{"compound": "amorphous Ge30Se50Te20", "method": "r2SCAN+rVV10", "remark": "a learned potential made the glass", "optical dielectric constant": 8.14, "static permittivity εs": 12.7}